| compound | symmetry | theory | lattice energy (E_latt) [kJ/mol] |
|---|---|---|---|
| GaI2Br | C2/m, No. 12 | optB86b-vdW | 139.9 |
| GaHCl2 | C2/c, No. 15 | r2SCAN+D4 | 82.4 |
| AsClF4 | Cmcm, No. 63 | r2SCAN+D4 | 44.7 |
| HgBrCl | Pnma, No. 62 | r2SCAN+D4 | 79.1 |